| Crystal | Symmetry | System | Method | Result | measured |
|---|---|---|---|---|---|
| 1T-VSe2 | P-3m1 | (0001) surface | r2SCAN+rVV10 | surface energy per unit area 0.20 J/m^2 | - |
| rhombohedral KZn4P3 | R-3m, No. 166 | - | r2SCAN | volumetric mass density 4.10 g/cm³; E_hull (compound itself excluded from the hull) -8 meV/atom; cohesive energy 2.52 eV per atom | - |
| tetragonal LiAgGa2Te4 | I-4, No. 82 | neutral Ag vacancy defect | r2SCAN+rVV10 | change in net magnetic moment per vacancy 0.00 μB | - |
| alpha-Cu(H2PO2)2 | - | - | r2SCAN+rVV10 | volumetric mass density 2.85 g/cm³; E_hull (compound itself excluded from the hull) 176 meV/atom; cohesive energy 3.95 eV per atom | - |
| Ga4GeSb2Te | I-42m | - | r2SCAN+rVV10 | cell volume per atom 27.4 Å^3/atom | - |
| orthorhombic NaCaBN2 | Pnma, No. 62 | - | r2SCAN | ΔHf -1.11 eV per atom | - |
| rhombohedral CaPb(BO3)2 | R-3, No. 148 | (10-17)-oriented surface | r2SCAN | surface energy per unit area 0.91 J/m^2 | - |
| orthorhombic ErCoSn | Pnma, No. 62 | - | r2SCAN | bulk modulus K 80 GPa | - |
| rhombohedral SrNi4O8 | R-3m, No. 166 | - | r2SCAN+U, with HSE06's ε∞ | static εr 10.0 | - |
| triclinic RbMnO2 | P-1, No. 2 | - | r2SCAN | ΔHf -1.97 eV per atom | - |
| orthorhombic Sc5As2Se2 | Cmce, No. 64 | - | r2SCAN | surface energy γ of the lowest-energy face in its most stable termination 0.59 J/m^2; WF of the most easily formed facet in its most stable termination 3.43 eV | - |
| anhydrite (CaSO4) | - | - | r2SCAN+rVV10 | bulk modulus K 73 GPa | bulk modulus = 56.1 GPa (anhydrite, adiabatic) |
| cubic Mo7SeF48 | Im-3m, No. 229 | - | HSE06+D3 | cell volume per atom 18.2 Å^3/atom | - |
| Ti3GaC2 MAX phase | - | osmium dissolved at low concentration | r2SCAN | enthalpy of dissolution per Os atom 0.24 eV; Os dissolution enthalpy under solute-saturated conditions 0.84 eV; Os impurity relaxation volume Ω_rel -4.3 Å^3 | - |
| triclinic CNSOF5 | P-1, No. 2 | (-111)-oriented surface | r2SCAN+rVV10 | surface energy per unit area 0.13 J/m^2 | - |
| TlBO3 | R-3c | - | HSE06, of the electrons alone, at long wavelengths | birefringence δ 0.128; refraction index 2.001 | - |
| cubic Sr3CdS4 | P-43m, No. 215 | - | r2SCAN | bulk modulus K 39 GPa | - |
| cubic RuTeSe | P213, No. 198 | - | r2SCAN | cell volume per atom 20.0 Å^3/atom | - |
| monoclinic CuAlTeSe | Cc, No. 9 | - | r2SCAN | cell volume per atom 24.3 Å^3/atom | - |
| monoclinic CuAsO4 | C2/c, No. 15 | - | r2SCAN | cell volume per atom 13.5 Å^3/atom | - |
| orthorhombic GeI3Br4 | Amm2, No. 38 | - | r2SCAN+rVV10 | cell volume per atom 39.0 Å^3/atom | - |
| stannite Cu2HgGeS4 | I-42m, No. 121 | - | r2SCAN+rVV10 | ΔHf -0.38 eV per atom | - |
| trigonal YMg2Au3 | P-3m1, No. 164 | (11-20)-oriented surface | r2SCAN | workfunction 3.78 eV | - |
| cubic CuIn7Si4F24 | P-43m, No. 215 | - | PBE0 | calculated band gap 4.81 eV | - |
| orthorhombic La3Pd4P4 | Immm, No. 71 | (105)-oriented surface | r2SCAN | surface energy per unit area 1.09 J/m^2 | - |
| monoclinic MgAl6O10 | Cm, No. 8 | interstitial Mn atom | r2SCAN | effective volume of one added manganese atom 15.4 Å^3; difference in total cell magnetic moment (with minus without one interstitial Mn atom) 5 μB | - |
| TiS | P-6m2 | - | LDA | volumetric mass density 4.75 g/cm³; E_hull (compound itself excluded from the hull) -172 meV/atom; density of states at the Fermi level 0.16 per eV per atom | TiS (P63/mmc): density = 4.46 g/cm³ |
| rhombohedral La6WO12 | R-3, No. 148 | - | HSEsol | calculated min. direct gap 4.70 eV; volumetric mass density 6.80 g/cm³; E_hull (compound itself excluded from the hull) -12 meV/atom | - |
| orthorhombic MgNiIr | Imma, No. 74 | (101)-oriented surface | r2SCAN+rVV10 | workfunction 3.35 eV | - |
| orthorhombic Sc4ZrN5 | Immm, No. 71 | - | RPBE | adsorption energy of atomic nitrogen at the GGA-RPBE level 0.98 eV | - |
| FeCoSn2 | P2/m | - | r2SCAN | shear modulus μ 58 GPa; Young's modulus E 147 GPa | - |
| D03 TaW3 | - | - | r2SCAN | ΔHf -0.09 eV per atom | - |